Simulation summary

La₄Y₂O₉ [#12], at 5 GPa
functional: PBEsol
longest La bond length in the first coordination shell: 2.753 angstrom
relative volume change: -3.708 %